Computed values

formula & space group & case & method & remark & result \\
\hline
β-U$_{2}$N$_{3}$ (0001) & - & 11.3 Å thick & DFT-LDA & doubtful: it includes the strain energy of another functional's geometry & γ$_{surf}$ 1.6 J m-2 \\
Y2RhGa6 & P-3 & neutral Y vacancy, 27-atom cell & WC & - & DOS near E$_{F}$ (about ±0.4 eV) 0.507 states/eV per atom \\
monoclinic Sb$_{6}$Se$_{4}$Te$_{5}$ & C2/m & freestanding sheet, 2 ML & TASK & - & theoretical minimum direct band gap 0.572 eV \\
Ti5In2 & C2/m & Cd substituting for In, 1 in 8 & r²SCAN+D3(BJ)+SOC & - & DOS near E$_{F}$ (about ±0.4 eV) 1.047 states/eV per atom \\
Cr4N & Fdd2 & - & DFT-LDA & - & DOS near E$_{F}$ (about ±0.2 eV) 1.100 states/eV per atom \\
tetragonal Ti$_{4}$Co$_{5}$Cu & P4/mmm & - & EAM (force field) & doubtful: it relaxed to a cell whose proportions differ from the given one's by over 8% & softest optical mode frequency at q = 0 (negative if unstable) 78.81 cm^-1 \\
Mg3Ga & Pm-3m & (111) surface, 7.5 Å film & r²SCAN+SOC & - & work function Φ 3.9 eV \\
orthorhombic MgCdSSe (110) & Pmn2$_{1}$ & 10.8 Å thick & sX-LDA & - & theoretical minimum direct band gap 2.573 eV \\
tetragonal Y$_{5}$AgIn$_{4}$ & P4/mmm & Cd$_{In}$ center (14-fold site), 1 in every 16 substituted & DFT-LDA & doubtful: it includes the strain energy of another functional's geometry & ΔE$_{sub}$ 0.4 eV \\
triclinic La$_{3}$Au$_{3}$Zn$_{8}$ & P$\bar{1}$ & Au$_{i}^{×}$ center, 28-site supercell & r2SCAN meta-GGA & - & maximum atomic displacement in the host lattice 1.785 Å \\
B2CRh2U & Fmmm & - & DFT (PBEsol) & - & longitudinal sound speed in the polycrystalline material 5.454 km s⁻¹; v$_{t}$ (polycrystal) 2.418 km s⁻¹; Debye temperature Θ$_{D}$ from the average sound velocity 356.2 K \\
tetragonal PdAgZn$_{2}$ (110) & P4/mmm & 6.0 Å thick & DFT (PBEsol) & - & work function Φ 4.5 eV \\